YRh3Ge2 (P6/mmm, no. 191)
functional: DFT-r2SCAN
elastic constant (C11): 285 GPa
elastic constant (C12): 83.9 GPa
elastic constant (C13): 122 GPa
elastic constant (C33): 363 GPa
elastic constant (C44): 87.0 GPa

Sc2Zn5Ga (Cmcm, no. 63)
functional: DFT-r2SCAN
permittivity at 633 nm (ε1): -6.8
permittivity at 633 nm (ε2): 15

PtSi (P4/nmm, no. 129)
functional: DFT-r2SCAN
permittivity at 633 nm (ε1): 8.9
permittivity at 633 nm (ε2): 18

PrAgAs2 (Pnma, no. 62)
functional: DFT-r2SCAN
permittivity at 633 nm (ε1): 12
permittivity at 633 nm (ε2): 16